DFT results

natively oxidised tungsten (modelled by amorphous WO$_{3}$ with 4.1 OH per square nanometre) against amorphous SiO$_{2}$ with 4.1 OH per square nanometre, initial uptake of (cyclopentadienyl)tris(dimethylamido)hafnium with no inhibitor, 10 Pa precursor partial pressure
functional: transition-state theory on HSE06-D3(BJ)//r²SCAN+rVV10 (no better than guessing on published processes)
remark: r2SCAN+rVV10 missed its lab check on sticking probabilities; first steps on ideal surfaces, not a film's selectivity; one patch of a glass that a learned potential made; the slab has a lower form; this approach missed its lab check on selectivity; uptake on oxidised W may be too high
log₁₀ of the uptake-rate ratio of oxidized W to SiO$_{2}$ at 150 °C: 0.0
log₁₀ of the uptake-rate ratio of oxidized W to SiO$_{2}$ at 250 °C: 0.0
log₁₀ of the uptake-rate ratio of oxidized W to SiO$_{2}$ at 350 °C: 0.0